{"formula": "wurtzite AlN", "sg": "P63mc", "case": "Li on Al's site next to O on N's site, in its lowest form at each charge", "xc": "r2SCAN", "remark": "not checked against measurements", "lowest principal value of the force dipole tensor at defect charge q = 0 (positive when it dilates the crystal) [eV]": -2.1, "second-largest principal component of the elastic dipole tensor for charge state 0 (positive if the defect expands the lattice) [eV]": 3.6, "largest principal value of the elastic dipole tensor in charge state 0 (positive for lattice expansion) [eV]": 4.7}
{"formula": "4H-SiC", "sg": "P63mc", "case": "As on Si's site next to interstitial O, in its lowest form at each charge", "xc": "DD-r²SCAN", "remark": "not checked against measurements", "min eig(Pij), elastic dipole tensor, q = -1, EF − E_VBM = 0 (positive for expansion) [eV]": 14.0, "intermediate principal value of the elastic dipole tensor (positive = expansive) for charge state -1, Fermi level at the VBM [eV]": 15.4, "largest elastic dipole eigenvalue at charge -1, Fermi energy at the valence-band maximum (positive if the lattice expands) [eV]": 21.9}
{"formula": "IGZO (InGaZnO4)", "sg": "P2/m, No. 10", "case": "Pt replacing Ga, cation-ordered cell, minimum-energy defect configuration for every charge state", "xc": "DD-r²SCAN", "remark": "not checked against measurements", "min eig(Pij), elastic dipole tensor, q = -1, EF − E_VBM = 0 (positive for expansion) [eV]": 3.3, "intermediate principal value of the elastic dipole tensor (positive = expansive) for charge state -1, Fermi level at the VBM [eV]": 8.2, "largest elastic dipole eigenvalue at charge -1, Fermi energy at the valence-band maximum (positive if the lattice expands) [eV]": 19.2}
{"formula": "polar orthorhombic hafnia", "sg": "Pca2_1, No. 29", "case": "vacancy on the O sublattice next to interstitial H, most favourable atomic arrangement for each defect charge", "xc": "r2SCAN", "remark": "not checked against measurements", "min eig(Pij), elastic dipole tensor, q = -1, EF − E_VBM = 0 (positive for expansion) [eV]": -0.7, "intermediate principal value of the elastic dipole tensor (positive = expansive) for charge state -1, Fermi level at the VBM [eV]": 1.8, "largest elastic dipole eigenvalue at charge -1, Fermi energy at the valence-band maximum (positive if the lattice expands) [eV]": 3.9}